Simulation summary

Calculations on a Ga atom (bonded to 4 O at 1.83 to 1.88 Å) (the lower in coupling of 2 such) in a-InGaZnO4 (cooling rate 3 K/ps) (defect-free quenched configuration #7) with LAK on r2SCAN geometries (remark: such values missed their lab check; a learned potential made the glass) yield a quadrupole coupling C_Q of ⁷¹Ga of -6.0 MHz.